* Ni-terminated δ-Ni2Si(100) with Pd substituted for one Ni atom 0.7 Å below the surface, shortest axis b, longest axis c: rev-vdW-DF2 (remark: this method missed its lab check on pure metals; the clean slab may be magnetic) substitution energy ΔE_sub (Pd source: solid Pd, Ni sink: bulk ferromagnetic Ni) -0.20 eV
* amorphous Ta4N with one Ta atom replaced by Sn, sample mean, one value per site: PBEsol on r2SCAN geometries (remark: not checked against measurements; a learned potential made the glass) formation energy of the substitutional atom, bulk Sn and Ta references 1.34 eV
* Ti in place of one Co atom in the top plane of the Co/Si-terminated CoSi2(110) surface: rev-vdW-DF2 (remark: this method missed its lab check on pure metals) substitution energy ΔE_sub (Ti source: solid Ti, Co sink: bulk ferromagnetic Co) 0.29 eV
* Ge on Zr's site in amorphous ZrB2, mean over sites: r2SCAN (remark: not checked against measurements; a learned potential made the glass) formation energy of the substitutional atom, bulk Ge and Zr references 3.25 eV
* substitutional W on the Ti site 1.3 Å below the Si-terminated C49-TiSi2(021) surface, a<c<b cell choice: rev-vdW-DF2 (remark: this method missed its lab check on pure metals; the real surface would probably be partly covered by its own adatoms) W_Ti defect formation energy with chemical potentials from solid W and solid Ti 1.30 eV, solute segregation energy (zero at the corresponding site 4.5 Å deep, negative where this site is more stable) -0.25 eV
* Ti5Si3(0001) slab with one I atom substituted at the Si site 5.1 Å below its Si/Ti-terminated surface: BEEF-vdW on rescaled rev-vdW-DF2 geometries (remark: the same calculation in rev-vdW-DF2 missed its lab check on pure metals; run without spin, though it may be magnetic) formation energy of substitutional I on the Si site relative to HI(g) − 1/2 H2(g) and Si(s) 2.71 eV
* one Pt_N substitutional defect at 4.3 Å depth under the TiN(100) surface: rev-vdW-DF2 (remark: this method missed its lab check on pure metals) energy to substitute Pt for N, with Pt from Pt(s) and N released as gaseous NH3 minus 3/2 H2 6.49 eV
* Pd in place of one Si atom 0.4 Å below the Sc-terminated ScSi(010) surface, axes c < a < b: rev-vdW-DF2 (remark: this method missed its lab check on pure metals) Pd_Si defect formation energy with chemical potentials from solid Pd and solid Si 0.29 eV
* N-terminated ε-TaN(10-11) with one Ta atom 3.3 Å below the surface replaced by Mo: r2SCAN+rVV10 on rescaled rev-vdW-DF2 geometries (remark: the same calculation in rev-vdW-DF2 missed its lab check on pure metals) Mo_Ta defect formation energy with chemical potentials from solid Mo and solid Ta 1.34 eV
* Ir in place of one Mo atom in the top plane of the Mo(100) surface: BEEF-vdW on rescaled rev-vdW-DF2 geometries (remark: the same calculation in rev-vdW-DF2 missed its lab check on pure metals) Ir_Mo defect formation energy with chemical potentials from solid Ir and solid Mo -1.08 eV, solute segregation energy (zero at the corresponding site 4.6 Å deep, negative where this site is more stable) -1.17 eV
* amorphous ZrB2 with one Zr atom replaced by In, sample mean, one value per site: r2SCAN (remark: not checked against measurements; a learned potential made the glass) formation energy of the substitutional atom, bulk In and Zr references 3.27 eV
* Pt substituting for one Ti atom at a depth of 5.1 Å in Si/Ti-terminated TiSi(210), setting with a > c > b: r2SCAN+rVV10 on rescaled rev-vdW-DF2 geometries (remark: the same calculation in rev-vdW-DF2 missed its lab check on pure metals) Pt_Ti defect formation energy with chemical potentials from solid Pt and solid Ti 1.87 eV
* Ir in place of one Ti atom 4.0 Å below the Al-terminated Al3Ti(110) surface: rev-vdW-DF2 (remark: this method missed its lab check on pure metals) Ir_Ti defect formation energy with chemical potentials from solid Ir and solid Ti -0.29 eV
* Zr in place of one Mo atom 1.7 Å below the Si-terminated hexagonal MoSi2(10-11) surface: rev-vdW-DF2 (remark: this method missed its lab check on pure metals) Zr_Mo defect formation energy with chemical potentials from solid Zr and solid Mo -0.64 eV, solute segregation energy (zero at the corresponding site 4.6 Å deep, negative where this site is more stable) -0.74 eV
* W_Ru defect 2.3 Å below the Ru(10-11) surface: rev-vdW-DF2 (remark: this method missed its lab check on pure metals) W_Ru defect formation energy with chemical potentials from solid W and solid Ru -0.53 eV, solute segregation energy (zero at the corresponding site 4.4 Å deep, negative where this site is more stable) -0.26 eV
* H_Ti defect 2.2 Å below the Ti(0001) surface, H off-centre in the vacancy, vacancy formation energy included: r2SCAN+rVV10 on rescaled rev-vdW-DF2 geometries (remark: the same calculation in rev-vdW-DF2 missed its lab check on pure metals; magnetic, but relaxed without spin; a whole plane shifted sideways, so it may depend on the slab's size; metastable, as a structure with a displaced host atom lies over 1 eV lower) defect formation energy of substitutional H at Ti site, referenced to gaseous ½ H2 and elemental solid Ti 1.30 eV, solute segregation energy (zero at the corresponding site 4.5 Å deep, negative where this site is more stable) -0.18 eV
* amorphous TiSi with one Ti atom replaced by B, sample mean, one value per site: r2SCAN (remark: not checked against measurements; a learned potential made the glass) formation energy of the substitutional atom, bulk B and Ti references 2.52 eV
* amorphous Ru50Ta50 with one Ru atom replaced by Sb, sample mean, one value per site: RPBE on r2SCAN geometries (remark: not checked against measurements; a learned potential made the glass; only 2 sites gave a value) formation energy of the substitutional atom, bulk Sb and Ru references 0.70 eV
* NiAl(100) slab with one Sb atom substituted at the Ni site 4.3 Å below its Al-terminated surface: r2SCAN+rVV10 on rescaled rev-vdW-DF2 geometries (remark: the same calculation in rev-vdW-DF2 missed its lab check on pure metals; the clean slab may be magnetic) substitutional formation energy E_f (μ_Sb from gaseous SbH3 minus 3/2 H2, μ_Ni from ferromagnetic solid Ni) 2.96 eV
* Sc substituting for one Si atom at a depth of 1.6 Å in Ni/Si-terminated NiSi(010), shortest axis b, longest axis c: BEEF-vdW on rescaled rev-vdW-DF2 geometries (remark: the same calculation in rev-vdW-DF2 missed its lab check on pure metals) Sc_Si defect formation energy with chemical potentials from solid Sc and solid Si -0.08 eV, solute segregation energy (zero at the corresponding site 5.0 Å deep, negative where this site is more stable) -0.36 eV
* Ta in place of one Co atom in the top plane of the ferromagnetic Co(0001) surface: r2SCAN+rVV10 on rescaled rev-vdW-DF2 geometries (remark: the same calculation in rev-vdW-DF2 missed its lab check on pure metals) substitution energy ΔE_sub (Ta source: solid Ta, Co sink: bulk ferromagnetic Co) 0.58 eV, solute segregation energy (zero at the corresponding site 4.0 Å deep, negative where this site is more stable) 0.06 eV
* RuAl(110) slab with one Mo atom substituted at the Al site 2.1 Å below its Al/Ru-terminated surface: BEEF-vdW on rescaled rev-vdW-DF2 geometries (remark: the same calculation in rev-vdW-DF2 missed its lab check on pure metals) Mo_Al defect formation energy with chemical potentials from solid Mo and solid Al 0.63 eV, solute segregation energy (zero at the corresponding site 4.2 Å deep, negative where this site is more stable) -0.02 eV
* arsenic incorporated substitutionally at one lattice site 1.7 Å into ferromagnetic nickel from its (100) surface: rev-vdW-DF2 (remark: this method missed its lab check on pure metals) substitutional formation energy E_f (μ_As from gaseous AsH3 minus 3/2 H2, μ_Ni from ferromagnetic solid Ni) -1.21 eV, solute segregation energy (zero at the corresponding site 5.2 Å deep, negative where this site is more stable) 0.13 eV
* amorphous Cu50Ta50 with one Ta atom replaced by Re, sample mean, one value per site: PBEsol on r2SCAN geometries (remark: not checked against measurements; a learned potential made the glass; only 2 sites gave a value) formation energy of the substitutional atom, bulk Re and Ta references -0.11 eV
* amorphous Ir45Ta55 with one Ta atom replaced by Bi, sample mean, one value per site: r2SCAN (remark: not checked against measurements; a learned potential made the glass; only 2 sites gave a value) formation energy of the substitutional atom, bulk Bi and Ta references 2.66 eV
* amorphous Ru37Ta37N26 with one Ta atom replaced by Ga, sample mean, one value per site: RPBE on r2SCAN geometries (remark: not checked against measurements; a learned potential made the glass; only 2 sites gave a value) formation energy of the substitutional atom, bulk Ga and Ta references 1.55 eV
* Sc_Rh defect 2.2 Å below the Rh(111) surface: BEEF-vdW on rescaled rev-vdW-DF2 geometries (remark: the same calculation in rev-vdW-DF2 missed its lab check on pure metals) Sc_Rh defect formation energy with chemical potentials from solid Sc and solid Rh -2.56 eV, solute segregation energy (zero at the corresponding site 4.3 Å deep, negative where this site is more stable) -0.51 eV
* Zn on Ta's site in amorphous Ta50C25N25, mean over sites: PBEsol on r2SCAN geometries (remark: not checked against measurements; a learned potential made the glass) formation energy of the substitutional atom, bulk Zn and Ta references 2.20 eV
* amorphous Ru50Ti50 with one Ru atom replaced by Zr, sample mean, one value per site: RPBE on r2SCAN geometries (remark: not checked against measurements; a learned potential made the glass) formation energy of the substitutional atom, bulk Zr and Ru references 0.65 eV
* Li on Ti's site in amorphous Ti47N33O20, mean over sites: PBEsol on r2SCAN geometries (remark: not checked against measurements; a learned potential made the glass) formation energy of the substitutional atom, bulk Li and Ti references 1.39 eV
* amorphous Zr41Si11N48 with one Zr atom replaced by Ti, sample mean, one value per site: PBEsol on r2SCAN geometries (remark: not checked against measurements; a learned potential made the glass) formation energy of the substitutional atom, bulk Ti and Zr references 0.20 eV
* Mo3Si(110) slab with one Rh atom substituted at the Mo site 4.1 Å below its Si-terminated surface: RPBE on rescaled rev-vdW-DF2 geometries (remark: the same calculation in rev-vdW-DF2 missed its lab check on pure metals) Rh_Mo defect formation energy with chemical potentials from solid Rh and solid Mo 0.56 eV